Computed values

At the r2SCAN-D4//ωB97X-D3(BJ) level, gaseous Sn(acac)2 (name: bis(acetylacetonato)tin) (remark: not checked against measurements) shows a vertical ionization energy of 7.97 eV, an adiabatic ionization energy of 7.27 eV, an adiabatic electron affinity of 0.48 eV and an anion vertical detachment energy of 1.04 eV. According to r2SCAN+rVV10, a bilayer of α-In2Se3 (fourfold side down) with its upper layer shifted 7/12 of the cell's long diagonal from AbBcA AcCbA stacking (sites lettered from the bottom, anions in capitals, AbBcA BaAcB is at 1/3) (remark: not checked against measurements; rough, as the gap is nearly or fully closed; a layer's own planes slip at some shifts, so it may keep its form only by symmetry) has an energy relative to AbBcA BaAcB stacking of 11.32 meV per unit cell, an interlayer spacing between the facing atomic planes of 3.165 Å and an electrostatic potential step (vacuum above minus below) of -2498.1 mV. According to ωB97X-D3(BJ), gaseous ZrCl3I⁺ (doublet, cation of: trichloroiodozirconium) has a shortest Zr-Cl distance (center to ligand) of 2.270 Å, a longest Zr-Cl distance (center to ligand) of 2.294 Å, a Zr-I distance of 2.821 Å, a Cl-Zr-Cl angle of 116 degrees, a smallest Cl-Zr-I angle of 82 degrees and a largest Cl-Zr-I angle of 111 degrees. At the RPBE//rev-vdW-DF2 level, AlF2I on Al/Rh-terminated RhAl(110) (remark: the same calculation in rev-vdW-DF2 missed its lab check on binding energies; a pose with a barely broken bond is lower; some starts fell apart, so it may be short-lived) shows a harmonic free energy of adsorption at 10 Pa (200 °C) of 0.13 eV, a harmonic free energy of adsorption at 10 Pa (300 °C) of 0.40 eV and a harmonic free energy of adsorption at 10 Pa (400 °C) of 0.68 eV. At the rev-vdW-DF2 level, single Nb atom on freestanding 1H-phase TaS2 monolayer with two S vacancies on opposite faces at nearest sites (transition state for permeation through the layer) shows a distance from the sheet's mid-plane of 0.03 Å, a Bader charge of Nb of 0.44 e, a Hirshfeld moment of Nb of 0.00 μB, a net spin moment of 0 μB, a shortest Nb-Ta distance of 2.48 Å and a shortest Nb-S distance of 2.55 Å. At the r2SCAN ΔSCF on r2SCAN+rVV10 geometries level, a surface Si atom (bonded to 2 Si, and to Cl and P of the adsorbate; 0.1 Å below the adsorbate-free surface's top heavy atom) beside reacted PCl3 (split into P (on Si) and 3 × Cl (on Si)) on bare Si(100) slab with p(2×2) dimer buckling (surface coverage 0.85 nm⁻²) (remark: its lab check passed, but had no case like this; other products may be lower) shows a core-level Si 2p3/2 binding energy (from the vacuum level of the adsorbate-free surface, calibrated to one measured line) of 105.34 eV, a core-level Si 2p3/2 binding-energy shift (relative to the substrate's own line) of 1.09 eV, an initial-state part of the Si 2p3/2 shift (relative to the substrate's own line) of 0.87 eV and a final-state (screening) part of the Si 2p3/2 shift (relative to the substrate's own line) of 0.22 eV. At the LDA level, rutile-type TiO2 with 1 Sn substituted for Ti per 16 formula units (stress-free, space group Fmmm, the ideal rutile cell's axes a ≤ b, single domain at 0 K and fixed strain) (remark: the same calculation in r2SCAN+rVV10 missed its lab check; functionals disagree over twofold along one direction; functionals disagree on whether it's polar; undoped rutile TiO2 comes out much too soft) shows a lowest principal static permittivity of 244, a middle principal static permittivity of 261 and a highest principal static permittivity of 362. According to PBEsol + a Boltzmann size-effect model, cubic AlAu2Sc [Fm-3m, #225] (no grain boundaries, completely diffuse surface scattering, orientation average) (remark: not checked against measurements; its bulk resistivity comes from a calculation that missed its lab check; the phonons aren't converged; the lattice has imaginary phonons at 295 K in one or more functionals) has a square-wire resistivity at 295 K (5 nm wide) of 60.0 μΩ cm, a square-wire resistivity at 295 K (10 nm wide) of 49.1 μΩ cm, a square-wire resistivity at 295 K (20 nm wide) of 43.9 μΩ cm and a square-wire resistivity at 295 K (50 nm wide) of 41.0 μΩ cm. According to RPBE//rev-vdW-DF2, the reaction Ir(EtCp)(chd)(g) + 13 HCOOH(g) → Ir(s) + 26 CO(g) + 43/2 H2(g) (chd: 1,3-cyclohexadiene) (remark: this method missed its lab check, putting depositions too far uphill) has an electronic reaction energy of 27.04 eV, a reaction free energy with each gas at 1 bar (200 °C) of -0.87 eV, a reaction free energy with each gas at 1 bar (300 °C) of -5.52 eV and a reaction free energy with each gas at 1 bar (400 °C) of -10.20 eV. At the r2SCAN+rVV10 level, a C atom (bonded to 2 H and O, and to Ru of the surface) of intact adsorbed HCHO on bare Ru(0001) (coverage 0.99 per nm²) shows a bond length C-H of 1.10 Å, a bond length C-O of 1.40 Å, a bond length C-Ru (to the surface) of 2.12 Å and a height above the adsorbate-free surface's top heavy atom of 2.0 Å. According to ωB97X-D3(BJ), gaseous AuF⁺ (doublet, cation of: gold monofluoride) has a zero-point energy of 0.035 eV and a harmonic wavenumber of 568 cm-1. According to r2SCAN + Boltzmann transport with a constant mean free path, cubic BaIrP [P213, #198] (crystal structure from r2SCAN) (remark: not checked against measurements) has a transverse orbital magnetoresistance Δρ/ρ (averaged over three axes, with field times mean free path at 100 T nm) of 0.83 %, a transverse orbital magnetoresistance Δρ/ρ (averaged over three axes, with field times mean free path at 1000 T nm) of 42 %, a longitudinal orbital magnetoresistance Δρ/ρ (averaged over three axes, with field times mean free path at 100 T nm) of 0.37 % and a longitudinal orbital magnetoresistance Δρ/ρ (averaged over three axes, with field times mean free path at 1000 T nm) of 12 %. At the r²SCAN level, an O vacancy near the interface of Al2O3 on GaN(0001) (1.1 Å into the amorphous Al2O3 from interface 2, the N face, (000-1), of GaN against Al2O3, at a site bonded to 3 Al, Fermi level at the VBM of GaN, against O2 molecules) (remark: one site in one model; a nearby site is lower; a lower state of another sort isn't counted; a lower structure may be missing; not checked against measurements) shows a formation energy (charge +2) of 4.63 eV. At the r2SCAN ΔSCF on r2SCAN+rVV10 geometries level, a surface Mg atom (bonded to 5 O, and to O of the adsorbate; 1.1 Å below the adsorbate-free surface's top heavy atom; one of 3 alike) beside the adsorbed product of the step OH* + MeSO3H → O3SMe* + H2O on MgO(111) (hydroxylated, bridging OH: 13.1 nm⁻²) (surface coverage 1.09 nm⁻²) (remark: its lab check passed, but had no case like this; its calibration, in a metal, may not carry over; the product may have lower forms) shows a core-level Mg 2p3/2 binding energy (from the vacuum level of the adsorbate-free surface, calibrated to one measured line) of 51.80 eV. According to r2SCAN molecular dynamics, a primary O recoil in O2Si (180-atom α-quartz-type supercell at 0 K, 14.3 eV transferred to a primary knock-on atom with 2 bonded Si neighbors, impulse tilted approx. 3° from [0001] and 68° from the direction toward one of them, O atom at forward distance 3.0 Å and perpendicular distance 1.2 Å, individual trajectory) has a kinetic energy of the struck atom (at 27.98 fs) of 1.00 eV, a kinetic energy of the struck atom (at 41.48 fs) of 0.26 eV, a kinetic energy of the struck atom (at 63.83 fs) of 0.46 eV, a kinetic energy of the struck atom (at 93.43 fs) of 0.28 eV, a kinetic energy of the struck atom (at 138.43 fs) of 0.09 eV and a kinetic energy of the struck atom (at 209.68 fs) of 0.06 eV. According to r2SCAN+rVV10//rev-vdW-DF2, Ti4O7 [P-1] (remark: open d shells are described poorly without a U; only collinear orders in a small cell were searched) has a net magnetic moment per formula unit of 1.97 μB and a largest atomic moment of 0.49 μB. According to PBE0-D4//rev-vdW-DF2, solid Ga(C5H13N3)H3 (C5H13N3 has SMILES CN(C)C(=N)N(C)C) (P21/c phase, molecular solid, 4 formula units in each primitive cell) (remark: the same calculation in rev-vdW-DF2 missed its lab check on differences between like compounds) has a static sublimation energy (no vibrations) of 107.4 kJ/mol, a sublimation enthalpy at 298 K (estimated as the static energy minus 2RT) of 102.5 kJ/mol and a D4 dispersion part of the static sublimation energy of 74.0 kJ/mol. At the PBE0-D3(BJ)//ωB97X-D3(BJ) level, the gas-phase dissociative ionization e⁻ + CuCp(py) → CuCp + pyridine⁺ + 2 e⁻ (py: pyridine) (remark: not checked against measurements) shows a thermochemical threshold energy at 0 K of 10.59 eV. At the ωB97M-V//ωB97X-D3(BJ) level, dissociative electron ionisation of an isolated SnBrI molecule giving neutral SnBr, I⁺ and 2 outgoing electrons (remark: not checked against measurements) shows a thermochemical threshold energy at 0 K of 12.88 eV. At the ωB97M-V//ωB97X-D3(BJ) level, the product complex of the gas-phase protolysis Mo(N(CH3)2)4 + HCl → Mo(N(CH3)2)3Cl + HN(CH3)2 (S = 0) (remark: not checked against measurements) shows an enthalpy at 298 K relative to the separated reactants of -118.1 kJ/mol. At the transition-state theory on r2SCAN+rVV10 level, one NO molecule in Si36N22C28H54 model of a-SiCN:H at 39 at% H (remark: not checked against measurements; the glass is a bond-switching model; the search can miss sites where the gas takes an electron or reacts; uncertain by an order of magnitude or more; a real film may be far more permeable; in some cells the barrier is only a lower bound for its path, or the top is approximate, as no saddle converged) shows a log10 of the permeability in mol/(m s Pa) (dilute gas, 25 °C, median over 5 cells) of -18.7, a log10 of the permeability in mol/(m s Pa) (dilute gas, 200 °C, median over 5 cells) of -17.4 and a log10 of the permeability in mol/(m s Pa) (dilute gas, 400 °C, median over 5 cells) of -16.7. According to PBEsol ΔSCF on r2SCAN geometries, an interstitial W atom (W_i) in corundum (Al2O3) (charge 0, atom: Al with 6 O at 1.82 to 2.04 Å, 4.7 Å from the defect) (remark: such values missed their lab check, which had only other elements) has a core-level Al 2p binding-energy shift (relative to the perfect crystal) of 0.34 eV. At the ωB97M-V//ωB97X-D3(BJ) level, the gas-phase dissociation SiFCl2I⁺ → SiFCl2⁺ + I (remark: not checked against measurements) shows a dissociation energy at 0 K of 1.38 eV. At the r2SCAN+rVV10//rev-vdW-DF2 level, CH3Br adsorbed on Si-terminated NbSi2(10-12) (remark: the same calculation in rev-vdW-DF2 missed its lab check) shows an adsorption energy (negative if bound) of -0.55 eV and a formation energy (against CH4(g), HBr(g) and H2(g)) of 0.29 eV.